Relaxed structures from a DFT study of Y on La's site next to Y on La's site in La2O3 (P-3m1)

They can include metastable forms and reference structures, such as a clean host or a free molecule. Learned potentials proposed many of the starting structures, and made any amorphous part.

A periodic cell (La46O72Y2, charge +1, net moment 1 μB), relaxed in HSE06:
120
Lattice="0 13.5758 0 11.757 -6.7879 0 0 -6.7879 -12.2783" pbc="T T T"
O 5.849 -7.93 -11.363
O 9.792 -7.909 -11.385
O 0.047 -4.558 -11.372
O 3.859 -4.57 -11.375
O 7.849 -4.523 -11.356
O 1.967 -1.146 -11.359
O 5.87 -1.138 -11.381
O 9.857 -1.145 -11.366
O 0.004 2.338 -11.382
O 3.906 2.28 -11.366
O 7.846 2.255 -11.388
O 1.757 5.777 -11.094
Y 1.945 -5.554 -10.811
Y 11.665 -2.301 -10.811
La 9.795 1.137 -10.766
La 11.743 -9.064 -10.737
La 7.824 -9.047 -10.732
La 5.859 -5.658 -10.718
La 9.821 -5.639 -10.738
La 3.925 -2.298 -10.735
La 7.853 -2.248 -10.73
La 5.868 1.134 -10.729
La 1.939 1.151 -10.726
La 3.88 4.542 -10.665
O 0.281 6.633 -9.453
O 1.938 -3.6 -9.274
O 9.958 -3.271 -9.28
O 9.823 -10.184 -9.247
O 3.942 -6.782 -9.175
O 7.825 -6.788 -9.179
O 5.857 -3.428 -9.221
O 0.004 0.04 -9.232
O 3.927 0.004 -9.175
O 7.853 -0.026 -9.239
O 1.949 3.376 -9.191
O 5.864 3.396 -9.225
La 9.794 -7.882 -7.707
La 3.882 -4.575 -7.717
La 7.776 -4.563 -7.679
La 9.755 -1.212 -7.696
La 1.976 -1.073 -7.696
La 5.851 -1.142 -7.702
La 3.951 2.248 -7.689
La 7.887 2.243 -7.716
La 0.017 2.312 -7.722
La 1.999 5.623 -7.729
La 5.896 5.641 -7.688
La 0.054 9.118 -7.698
O 9.89 1.078 -7.155
O 9.78 -5.611 -7.062
O 3.887 -2.283 -7.072
O 7.823 -2.291 -7.052
O 0.018 -2.24 -7.073
O 5.862 -5.673 -7.009
O 1.968 1.15 -7.034
O 5.923 1.124 -7.044
O 3.944 4.505 -7.032
O 7.866 4.507 -7.048
O 0.005 4.565 -7.019
O 1.926 7.875 -7.016
O 9.808 -7.887 -5.267
O 1.958 -1.11 -5.272
O 5.858 -1.137 -5.26
O 9.764 -1.148 -5.267
O 7.904 2.242 -5.285
O 0.006 9.079 -5.266
O 3.891 -4.539 -5.242
O 7.799 -4.526 -5.229
O 11.752 -4.516 -5.248
O 3.95 2.243 -5.238
O 1.985 5.623 -5.226
O 5.898 5.642 -5.239
La 5.843 -5.677 -4.575
La 9.78 -5.625 -4.607
La 3.897 -2.274 -4.607
La 7.816 -2.257 -4.578
La 11.755 -2.254 -4.596
La 0.003 -2.244 -4.605
La 1.965 1.15 -4.601
La 5.929 1.131 -4.599
La 9.84 1.105 -4.618
La 3.942 4.509 -4.587
La 7.864 4.515 -4.599
La 1.948 7.881 -4.595
O 9.767 -3.397 -3.069
O 7.838 0.005 -3.084
O 11.736 -0.001 -3.122
O 5.943 3.369 -3.082
O 9.838 3.442 -3.053
O 3.924 6.771 -3.063
O 5.794 -3.352 -3.016
O 0.035 -0.015 -3.024
O 3.873 -0.019 -3.013
O 1.961 3.334 -3.034
O 7.844 6.788 -3.045
O 1.935 10.252 -3.037
La 7.829 -4.523 -1.553
La 1.911 -1.102 -1.569
La 5.823 -1.14 -1.52
La 9.779 -1.128 -1.548
La 3.904 2.231 -1.545
La 0.015 2.259 -1.548
La 7.834 2.264 -1.538
La 1.973 5.647 -1.535
La 5.885 5.661 -1.545
La 9.805 5.657 -1.547
La 0.001 9.086 -1.549
La 3.901 9.086 -1.52
O 9.796 -5.647 -0.878
O 7.814 -2.255 -0.889
O 11.752 -2.266 -0.89
O 5.879 1.131 -0.875
O 9.813 1.14 -0.89
O 3.926 4.501 -0.89
O 7.852 4.534 -0.869
O 1.945 7.914 -0.894
O 5.86 7.93 -0.887
O 3.811 -2.211 -0.776
O 1.956 1.113 -0.803
O 0.015 11.328 -0.804

A periodic cell (La46O72Y2), relaxed in HSE06:
120
Lattice="0 13.5758 0 11.757 -6.7879 0 0 -6.7879 -12.2783" pbc="T T T"
O 5.851 -7.921 -11.38
O 9.806 -7.926 -11.385
O 0.1 -4.576 -11.381
O 3.818 -4.577 -11.381
O 7.817 -4.535 -11.393
O 1.96 -1.133 -11.368
O 5.871 -1.138 -11.384
O 9.826 -1.133 -11.38
O 0.001 2.287 -11.396
O 3.919 2.287 -11.396
O 7.859 2.253 -11.393
O 1.96 5.742 -11.422
Y 1.959 -5.698 -10.806
La 7.832 -9.051 -10.732
La 9.797 -5.653 -10.735
La 5.835 -5.648 -10.737
La 0.006 -2.303 -10.734
La 3.913 -2.303 -10.734
La 7.845 -2.263 -10.732
La 1.96 1.143 -10.736
La 5.88 1.134 -10.735
La 9.841 1.14 -10.737
La 0.051 4.562 -10.736
La 3.869 4.562 -10.736
O 9.827 -10.208 -9.252
O 3.784 -6.741 -9.255
O 5.849 -3.42 -9.252
O 1.96 3.44 -9.262
O 0.138 6.836 -9.256
O 7.825 -6.796 -9.208
O 11.743 -6.758 -9.203
O 1.96 -3.469 -9.198
O 9.759 -3.4 -9.196
O 3.933 0.03 -9.203
O 7.851 -0.009 -9.208
O 5.917 3.388 -9.196
La 9.821 -7.911 -7.682
La 3.879 -4.535 -7.711
La 7.816 -4.533 -7.7
La 11.744 -4.523 -7.686
La 9.768 -1.151 -7.689
La 1.96 -1.118 -7.708
La 5.856 -1.123 -7.682
La 3.932 2.265 -7.686
La 7.861 2.255 -7.7
La 5.909 5.636 -7.689
La 1.96 5.687 -7.707
La 0.041 9.041 -7.711
O 5.854 -5.675 -7.052
O 0.006 -2.265 -7.054
O 3.913 -2.265 -7.054
O 9.822 1.113 -7.053
O 1.96 1.153 -7.055
O 9.78 -5.649 -7.023
O 7.811 -2.264 -7.031
O 11.745 -2.256 -7.047
O 5.897 1.139 -7.023
O 3.931 4.532 -7.046
O 7.866 4.524 -7.031
O 1.96 7.911 -6.966
O 1.96 -1.124 -5.313
O 9.78 -1.139 -5.257
O 5.896 5.648 -5.256
O 9.823 -7.902 -5.227
O 3.913 -4.524 -5.225
O 7.811 -4.524 -5.249
O 11.746 -4.533 -5.233
O 5.854 -1.114 -5.227
O 3.931 2.255 -5.233
O 7.866 2.264 -5.249
O 1.96 5.634 -5.224
O 0.006 9.052 -5.225
La 5.856 -5.666 -4.597
La 9.768 -5.637 -4.59
La 0.041 -2.254 -4.568
La 3.878 -2.254 -4.568
La 7.816 -2.256 -4.579
La 11.744 -2.266 -4.594
La 1.96 1.1 -4.572
La 9.821 1.123 -4.597
La 5.909 1.151 -4.59
La 3.932 4.522 -4.593
La 7.861 4.533 -4.579
La 1.96 7.905 -4.571
O 9.76 -3.388 -3.084
O 7.825 0.008 -3.071
O 11.744 -0.031 -3.075
O 5.917 3.399 -3.083
O 3.933 6.756 -3.075
O 7.851 6.795 -3.073
O 1.96 10.256 -3.081
O 5.85 -3.369 -3.027
O 0.136 -0.048 -3.024
O 3.782 -0.049 -3.022
O 1.96 3.347 -3.017
O 9.827 3.419 -3.028
La 7.844 -4.525 -1.547
Y 1.961 -1.091 -1.474
La 5.835 -1.141 -1.542
La 9.797 -1.135 -1.544
La 0.051 2.225 -1.544
La 3.868 2.225 -1.543
La 7.832 2.262 -1.547
La 1.96 5.644 -1.543
La 9.841 5.647 -1.542
La 5.879 5.652 -1.544
La 0.007 9.09 -1.545
La 3.913 9.09 -1.545
O 9.825 -5.656 -0.899
O 7.818 -2.254 -0.887
O 3.819 -2.213 -0.898
O 1.959 1.045 -0.856
O 5.851 1.132 -0.899
O 9.805 1.138 -0.895
O 0.001 4.5 -0.883
O 3.918 4.5 -0.883
O 7.859 4.534 -0.887
O 1.96 7.921 -0.91
O 5.871 7.925 -0.895
O 0.101 11.364 -0.898

A periodic cell (La46O72Y2, charge +1, net moment 1 μB), relaxed in DD-r2SCAN (22.5% exact exchange):
120
Lattice="0 13.59 0 11.7693 -6.795 0 0 -6.795 -12.2225" pbc="T T T"
O 5.842 -7.936 -11.285
O 9.806 -7.931 -11.325
O 0.066 -4.582 -11.297
O 3.877 -4.553 -11.33
O 7.859 -4.528 -11.293
O 11.765 -4.476 -11.339
O 9.893 -1.157 -11.288
O 1.967 -1.143 -11.301
O 5.888 -1.132 -11.319
O 3.904 2.301 -11.29
O 7.86 2.255 -11.324
O 1.736 5.797 -11.096
Y 1.996 -5.573 -10.754
Y 11.715 -2.338 -10.755
La 7.83 -9.058 -10.671
La 11.765 -9.085 -10.678
La 5.862 -5.656 -10.662
La 9.828 -5.658 -10.678
La 3.934 -2.286 -10.678
La 7.872 -2.251 -10.669
La 5.874 1.142 -10.669
La 9.813 1.132 -10.702
La 1.939 1.153 -10.671
La 3.839 4.579 -10.622
O 0.219 6.677 -9.343
O 9.839 -10.194 -9.189
O 3.849 -6.734 -9.199
O 1.956 -3.58 -9.221
O 5.867 -3.42 -9.175
O 9.963 -3.305 -9.219
O 0.002 0.033 -9.181
O 7.865 -0.027 -9.183
O 1.859 3.437 -9.21
O 7.841 -6.806 -9.137
O 3.935 0.012 -9.141
O 5.902 3.387 -9.15
La 9.813 -7.895 -7.671
La 3.879 -4.567 -7.687
La 7.791 -4.571 -7.652
La 9.763 -1.216 -7.659
La 1.978 -1.07 -7.669
La 5.864 -1.149 -7.672
La 3.975 2.248 -7.662
La 7.895 2.243 -7.685
La 0.006 2.318 -7.687
La 1.993 5.639 -7.678
La 5.921 5.633 -7.661
La 0.052 9.135 -7.662
O 9.908 1.074 -7.122
O 5.861 -5.69 -7.005
O 9.791 -5.624 -7.024
O 3.891 -2.275 -7.04
O 7.834 -2.3 -7.019
O 0.025 -2.24 -7.033
O 5.925 1.121 -7.013
O 1.978 1.168 -7.022
O 3.943 4.518 -7.033
O 7.878 4.514 -7.011
O 0.002 4.574 -6.974
O 1.923 7.892 -6.976
O 7.91 2.241 -5.255
O 9.823 -7.901 -5.227
O 3.901 -4.537 -5.219
O 7.807 -4.539 -5.205
O 11.766 -4.523 -5.211
O 9.772 -1.151 -5.226
O 1.961 -1.099 -5.245
O 5.869 -1.142 -5.234
O 3.96 2.257 -5.222
O 1.99 5.634 -5.195
O 5.906 5.644 -5.222
O 0.002 9.092 -5.226
La 5.847 -5.684 -4.555
La 9.792 -5.636 -4.572
La 3.901 -2.268 -4.575
La 0.012 -2.244 -4.568
La 5.929 1.124 -4.567
La 9.846 1.107 -4.589
La 1.976 1.158 -4.576
La 0 4.538 -4.558
La 3.946 4.52 -4.561
La 7.875 4.517 -4.565
La 1.956 7.903 -4.56
La 7.821 -2.268 -4.546
O 7.835 0 -3.06
O 11.754 -0.004 -3.089
O 5.941 3.38 -3.058
O 3.936 6.788 -3.056
O 5.811 -3.36 -3.006
O 9.776 -3.406 -3.046
O 0.035 -0.013 -2.997
O 3.903 -0.004 -3.02
O 1.975 3.353 -3.029
O 9.834 3.429 -3.034
O 7.848 6.793 -3.027
O 1.948 10.247 -3.036
La 11.766 2.281 -1.553
La 7.84 -4.53 -1.544
La 1.904 -1.095 -1.529
La 5.835 -1.135 -1.513
La 9.79 -1.139 -1.541
La 0.022 2.252 -1.533
La 3.924 2.25 -1.549
La 7.849 2.265 -1.531
La 1.975 5.655 -1.533
La 5.9 5.673 -1.537
La 9.824 5.656 -1.529
La 3.907 9.1 -1.515
O 9.811 -5.659 -0.868
O 7.817 -2.259 -0.88
O 5.89 1.132 -0.866
O 9.817 1.128 -0.888
O -0.001 4.516 -0.885
O 3.935 4.523 -0.89
O 7.868 4.54 -0.859
O 1.956 7.923 -0.891
O 5.863 7.945 -0.877
O 3.82 -2.209 -0.783
O 1.98 1.131 -0.809
O 0.014 11.315 -0.811

A periodic cell (La46O72Y2), relaxed in DD-r2SCAN (22.5% exact exchange):
120
Lattice="0 13.59 0 11.7693 -6.795 0 0 -6.795 -12.2225" pbc="T T T"
O 1.962 5.751 -11.363
O 5.858 -7.928 -11.323
O 9.816 -7.935 -11.328
O 0.099 -4.584 -11.329
O 3.824 -4.584 -11.329
O 7.826 -4.539 -11.336
O 1.961 -1.136 -11.311
O 5.876 -1.14 -11.328
O 9.834 -1.133 -11.323
O 0.002 2.291 -11.341
O 3.921 2.291 -11.341
O 7.866 2.256 -11.336
Y 1.961 -5.697 -10.754
La 7.84 -9.06 -10.677
La 5.842 -5.654 -10.682
La 9.808 -5.659 -10.681
La 0.006 -2.307 -10.68
La 3.916 -2.307 -10.68
La 7.852 -2.265 -10.677
La 1.961 1.144 -10.682
La 5.884 1.136 -10.681
La 9.85 1.141 -10.682
La 0.049 4.569 -10.68
La 3.874 4.568 -10.68
O 9.833 -10.216 -9.208
O 7.834 -6.801 -9.167
O 11.758 -6.767 -9.166
O 3.792 -6.744 -9.209
O 1.961 -3.495 -9.17
O 5.859 -3.421 -9.208
O 9.778 -3.403 -9.156
O 3.935 0.028 -9.166
O 7.858 -0.006 -9.167
O 1.961 3.438 -9.213
O 5.915 3.392 -9.156
O 0.131 6.846 -9.209
La 9.829 -7.921 -7.656
La 3.882 -4.543 -7.679
La 7.825 -4.538 -7.669
La 11.757 -4.525 -7.659
La 1.961 -1.117 -7.684
La 5.863 -1.126 -7.656
La 9.782 -1.149 -7.66
La 3.935 2.27 -7.659
La 7.867 2.257 -7.669
La 5.91 5.646 -7.66
La 1.961 5.693 -7.673
La 0.041 9.047 -7.679
O 5.861 -5.678 -7.021
O 9.792 -5.656 -6.997
O 0.008 -2.268 -7.032
O 3.915 -2.268 -7.032
O 7.822 -2.266 -7.004
O 11.759 -2.257 -7.016
O 5.901 1.139 -6.997
O 9.831 1.117 -7.021
O 1.961 1.153 -7.03
O 3.933 4.538 -7.016
O 7.87 4.529 -7.004
O 1.961 7.918 -6.93
O 1.961 -1.123 -5.293
O 9.831 -7.912 -5.202
O 3.915 -4.527 -5.191
O 7.823 -4.529 -5.219
O 11.759 -4.538 -5.207
O 5.861 -1.117 -5.202
O 9.792 -1.139 -5.227
O 3.933 2.257 -5.207
O 7.87 2.266 -5.219
O 1.961 5.642 -5.194
O 5.901 5.656 -5.227
O 0.008 9.063 -5.191
La 5.863 -5.669 -4.567
La 9.782 -5.646 -4.563
La 7.825 -2.258 -4.554
La 11.757 -2.27 -4.564
La 1.961 1.101 -4.55
La 5.91 1.149 -4.563
La 9.829 1.126 -4.567
La 3.935 4.525 -4.564
La 7.867 4.537 -4.554
La 0.041 -2.253 -4.545
La 3.882 -2.253 -4.545
La 1.961 7.911 -4.54
O 9.778 -3.393 -3.067
O 7.834 0.006 -3.057
O 11.758 -0.028 -3.058
O 5.915 3.402 -3.067
O 3.935 6.767 -3.057
O 7.858 6.801 -3.057
O 1.961 10.29 -3.053
O 5.859 -3.374 -3.015
O 0.131 -0.051 -3.014
O 3.792 -0.051 -3.014
O 1.961 3.357 -3.011
O 9.833 3.421 -3.015
La 7.852 -4.53 -1.546
Y 1.962 -1.098 -1.469
La 5.842 -1.141 -1.541
La 9.808 -1.136 -1.542
La 0.049 2.226 -1.543
La 3.874 2.226 -1.543
La 7.84 2.265 -1.546
La 1.961 5.651 -1.542
La 5.884 5.659 -1.542
La 9.85 5.654 -1.541
La 0.006 9.102 -1.544
La 3.916 9.102 -1.544
O 9.834 -5.662 -0.9
O 7.827 -2.256 -0.887
O 3.824 -2.212 -0.895
O 1.961 1.044 -0.86
O 5.858 1.133 -0.9
O 9.816 1.139 -0.895
O 0.002 4.504 -0.883
O 3.921 4.504 -0.883
O 7.866 4.539 -0.887
O 1.961 7.931 -0.913
O 5.876 7.934 -0.895
O 0.099 11.379 -0.895

A periodic cell (La46O72Y2, charge +1, net moment 1 μB), relaxed in r2SCAN:
120
Lattice="0 13.632 0 11.8057 -6.816 0 0 -6.816 -12.2535" pbc="T T T"
O 9.837 -7.951 -11.355
O 3.881 -4.572 -11.353
O 11.801 -4.482 -11.361
O 5.904 -1.139 -11.35
O 7.889 2.259 -11.351
O 5.869 -7.96 -11.319
O 0.063 -4.585 -11.332
O 7.881 -4.542 -11.324
O 9.914 -1.163 -11.323
O 1.973 -1.145 -11.328
O 3.921 2.3 -11.322
O 1.766 5.802 -11.123
Y 1.981 -5.588 -10.772
Y 11.741 -2.329 -10.77
La 7.86 -9.089 -10.696
La 11.799 -9.107 -10.703
La 5.878 -5.675 -10.688
La 9.859 -5.671 -10.703
La 3.945 -2.297 -10.702
La 7.892 -2.259 -10.695
La 5.898 1.141 -10.695
La 9.856 1.128 -10.721
La 1.944 1.159 -10.696
La 3.882 4.575 -10.637
O 0.236 6.691 -9.379
O 9.864 -10.226 -9.216
O 3.876 -6.768 -9.208
O 7.864 -6.823 -9.158
O 1.959 -3.6 -9.245
O 5.886 -3.432 -9.201
O 9.998 -3.307 -9.244
O 0 0.034 -9.208
O 3.948 0.01 -9.161
O 7.888 -0.024 -9.209
O 1.876 3.446 -9.224
O 5.904 3.406 -9.19
La 9.84 -7.922 -7.695
La 3.893 -4.582 -7.706
La 7.816 -4.581 -7.674
La 9.808 -1.21 -7.687
La 1.983 -1.078 -7.694
La 5.885 -1.149 -7.694
La 0.005 2.324 -7.708
La 3.98 2.257 -7.682
La 7.92 2.252 -7.704
La 1.985 5.663 -7.717
La 5.931 5.658 -7.679
La 0.053 9.143 -7.691
O 0.023 -2.255 -7.061
O 3.907 -2.284 -7.061
O 9.926 1.085 -7.126
O 5.882 -5.702 -7.017
O 9.821 -5.641 -7.043
O 7.864 -2.302 -7.041
O 5.943 1.13 -7.031
O 1.981 1.167 -7.041
O 3.952 4.532 -7.048
O 7.896 4.528 -7.031
O 0.001 4.58 -6.987
O 1.937 7.918 -6.988
O 1.966 -1.107 -5.263
O 7.931 2.252 -5.262
O 9.852 -7.927 -5.246
O 3.914 -4.55 -5.227
O 7.831 -4.548 -5.218
O 11.801 -4.54 -5.223
O 9.806 -1.151 -5.24
O 5.889 -1.142 -5.248
O 3.969 2.261 -5.234
O 1.991 5.652 -5.204
O 5.922 5.665 -5.232
O 0.004 9.115 -5.242
La 5.867 -5.698 -4.562
La 9.821 -5.655 -4.583
La 0.009 -2.256 -4.588
La 3.915 -2.275 -4.59
La 7.849 -2.27 -4.56
La 5.947 1.132 -4.577
La 9.877 1.113 -4.596
La 1.978 1.158 -4.59
La 3.954 4.534 -4.575
La 7.896 4.534 -4.576
La -0.001 4.551 -4.567
La 1.962 7.924 -4.569
O 9.806 -3.417 -3.053
O 7.859 0 -3.066
O 11.789 -0.002 -3.096
O 5.958 3.389 -3.067
O 3.946 6.808 -3.059
O 5.824 -3.366 -3.01
O 0.039 -0.017 -3.009
O 3.902 -0.013 -3.023
O 1.979 3.355 -3.032
O 9.873 3.445 -3.039
O 7.876 6.815 -3.038
O 1.952 10.292 -3.038
La 1.916 -1.103 -1.559
La 11.803 2.297 -1.553
La 7.87 -4.546 -1.547
La 5.856 -1.142 -1.519
La 9.822 -1.139 -1.547
La 0.022 2.262 -1.541
La 3.927 2.253 -1.55
La 7.869 2.272 -1.537
La 1.981 5.675 -1.537
La 5.914 5.687 -1.545
La 9.855 5.673 -1.538
La 3.922 9.128 -1.52
O 9.847 -5.679 -0.87
O 7.845 -2.267 -0.882
O 5.904 1.136 -0.871
O 9.848 1.137 -0.89
O -0.001 4.534 -0.889
O 3.945 4.533 -0.89
O 7.889 4.553 -0.866
O 1.961 7.951 -0.892
O 5.885 7.968 -0.882
O 3.831 -2.216 -0.775
O 1.978 1.123 -0.804
O 0.021 11.362 -0.803

A periodic cell (La46O72Y2), relaxed in r2SCAN:
120
Lattice="0 13.632 0 11.8057 -6.816 0 0 -6.816 -12.2535" pbc="T T T"
O 5.876 -7.952 -11.351
O 9.846 -7.959 -11.357
O 0.099 -4.597 -11.358
O 3.836 -4.597 -11.357
O 7.85 -4.553 -11.366
O 5.895 -1.143 -11.357
O 9.865 -1.136 -11.351
O 0.001 2.298 -11.37
O 3.934 2.298 -11.37
O 7.89 2.263 -11.366
O 1.968 5.768 -11.393
O 1.968 -1.14 -11.337
Y 1.967 -5.714 -10.779
La 7.865 -9.088 -10.702
La 5.861 -5.671 -10.708
La 9.838 -5.676 -10.706
La 0.005 -2.314 -10.705
La 3.93 -2.314 -10.705
La 7.876 -2.272 -10.702
La 1.967 1.148 -10.707
La 5.903 1.139 -10.706
La 9.88 1.146 -10.708
La 0.05 4.582 -10.705
La 3.885 4.582 -10.705
O 9.863 -10.248 -9.234
O 3.798 -6.762 -9.231
O 7.859 -6.821 -9.189
O 11.792 -6.786 -9.188
O 1.968 -3.512 -9.191
O 5.878 -3.433 -9.234
O 9.806 -3.415 -9.179
O 3.949 0.03 -9.188
O 7.881 -0.005 -9.189
O 1.968 3.449 -9.24
O 5.934 3.401 -9.179
O 0.138 6.87 -9.232
La 9.86 -7.945 -7.677
La 3.892 -4.557 -7.701
La 7.849 -4.552 -7.691
La 11.793 -4.54 -7.68
La 9.812 -1.153 -7.682
La 1.968 -1.12 -7.706
La 5.881 -1.129 -7.677
La 3.948 2.276 -7.68
La 7.891 2.264 -7.691
La 1.968 5.712 -7.694
La 5.929 5.663 -7.682
La 0.043 9.075 -7.701
O 0.008 -2.275 -7.051
O 3.927 -2.275 -7.051
O 5.879 -5.696 -7.039
O 9.821 -5.673 -7.013
O 7.846 -2.273 -7.023
O 11.795 -2.264 -7.035
O 5.919 1.143 -7.013
O 9.862 1.12 -7.04
O 1.967 1.157 -7.049
O 7.895 4.543 -7.023
O 3.946 4.552 -7.035
O 1.968 7.942 -6.944
O 1.967 -1.127 -5.31
O 9.862 -7.936 -5.215
O 11.795 -4.552 -5.22
O 3.927 -4.541 -5.203
O 7.846 -4.543 -5.232
O 5.879 -1.12 -5.215
O 9.821 -1.143 -5.242
O 3.946 2.264 -5.219
O 7.895 2.273 -5.232
O 1.968 5.659 -5.206
O 5.919 5.673 -5.242
O 0.008 9.091 -5.203
La 5.881 -5.687 -4.577
La 9.812 -5.663 -4.573
La 0.043 -2.259 -4.554
La 3.892 -2.259 -4.554
La 7.849 -2.264 -4.564
La 11.793 -2.276 -4.575
La 1.967 1.103 -4.56
La 9.86 1.129 -4.578
La 5.929 1.153 -4.573
La 3.948 4.54 -4.575
La 7.891 4.552 -4.564
La 1.968 7.936 -4.548
O 9.807 -3.401 -3.076
O 7.859 0.005 -3.065
O 11.792 -0.03 -3.067
O 5.934 3.415 -3.076
O 3.949 6.786 -3.066
O 7.881 6.821 -3.065
O 1.967 10.328 -3.064
O 5.878 -3.384 -3.02
O 0.137 -0.054 -3.023
O 3.797 -0.054 -3.022
O 1.967 3.367 -3.015
O 9.863 3.432 -3.02
La 7.876 -4.544 -1.552
La 7.865 2.272 -1.552
Y 1.968 -1.102 -1.475
La 5.861 -1.146 -1.546
La 9.838 -1.14 -1.548
La 0.05 2.234 -1.549
La 3.885 2.234 -1.549
La 1.968 5.668 -1.547
La 5.903 5.676 -1.548
La 9.88 5.67 -1.546
La 0.005 9.13 -1.549
La 3.93 9.13 -1.549
O 9.865 -5.68 -0.904
O 7.85 -2.263 -0.888
O 3.836 -2.22 -0.897
O 1.967 1.048 -0.861
O 5.875 1.136 -0.904
O 9.846 1.143 -0.898
O 0.001 4.518 -0.885
O 3.934 4.518 -0.885
O 7.89 4.553 -0.888
O 1.967 7.956 -0.917
O 5.895 7.959 -0.898
O 0.099 11.413 -0.897
